compound	space group	method	formation energy [eV/atom]	measured
CsSb4Cl13	I-4	r²SCAN+rVV10	-1.26	-
W3Ta4Ti4	C2/m	r2SCAN meta-GGA	-0.01	-
Ga3RuY10	P63/mmc	r2SCAN meta-GGA	-0.40	-
Zn5Au5Y2	Pmmm	r2SCAN meta-GGA	-0.54	-
C18H24N10O12Zn	P-1	r²SCAN+rVV10	-0.47	-
Rb6BrCl2F3	C2/m	r²SCAN+rVV10	-2.51	-
C10H28ClN5O11S	C2	r²SCAN+rVV10	-0.58	-
YMg2Al5	I4/mmm	r2SCAN meta-GGA	-0.17	-
CuNi3	Pmmn	r2SCAN meta-GGA	0.07	-
In3Au2Pd	Cmmm	r2SCAN meta-GGA	-0.29	-
GaZnIr2Sr2	Ibam	r2SCAN meta-GGA	-0.42	-
Ca3Mg4Pd4	Immm	r2SCAN meta-GGA	-0.57	-
MoBr3	P63/mcm	r²SCAN+U+rVV10	-0.86	MoBr3 (phase not stated): formation enthalpy -0.736 eV/atom (298 K)
InNi4La	Cmmm	r2SCAN meta-GGA	-0.28	-
Al3Sr3Ge2	Cmcm	r2SCAN meta-GGA	-0.48	-
Rh3K2RbF12	R-3m	r2SCAN meta-GGA	-2.25	-